1. Cr4 Ga1 (No. 87): r²SCAN density of states within about 0.4 eV of the Fermi level 0.631 states/eV per atom
2. Pt2AuSn4 (R-3m), (10-11) surface, 11.3 Å film: DFT-LDA computed band gap 0.0 eV